Calculated properties

CCo2SnY [Cmcm] | DFT-r2SCAN | atomic volume 15.2 Å³/atom
AgCaCd [Pnma] | DFT-r2SCAN | atomic volume 24.2 Å³/atom
CuF3 [R-3c] | DFT-r2SCAN | atomic volume 11.1 Å³/atom
BeBr3Cs [R3m] | DFT-r2SCAN | atomic volume 35.4 Å³/atom
I3K2Sb4Sr2 [I4/mmm] | optB86b-vdW | atomic volume 35.1 Å³/atom
BiCsSe3Sn [P3m1] | r²SCAN+rVV10 | atomic volume 31.5 Å³/atom
Mg2O6SbY [R3] | DFT-r2SCAN | atomic volume 11.7 Å³/atom
BaBe2Rh3 [P6/mmm] | DFT-PBE | atomic volume 15.6 Å³/atom
Al2Be3F14Na2 [P2_1] | r²SCAN+rVV10 | atomic volume 12.7 Å³/atom
HgNiS2 [P2_1/c] | r²SCAN+rVV10 | atomic volume 18.4 Å³/atom
CaP2Pd2 [I4/mmm] | DFT-r2SCAN | atomic volume 16.7 Å³/atom
chalcopyrite AlCuTe2 | r²SCAN+rVV10 | atomic volume 27.0 Å³/atom